Simulation summary

ScCuGa2 in P4/mmm, substitutional Hf impurity at the Sc site, 1/8 substitution by r²SCAN+SOC -> N(E) within ~0.4 eV of E_F 0.439 states/eV per atom
MnAuO3 in P21/m, neutral O vacancy (next to 1 Au and 2 Mn), 30-atom cell by PBEsol (remark: not the ground state; doubtful: it relaxed to a cell whose proportions differ from the given one's by over 8%) -> net spin magnetisation per cell 21.96 Bohr magnetons, maximum local spin moment 3.275 Bohr magnetons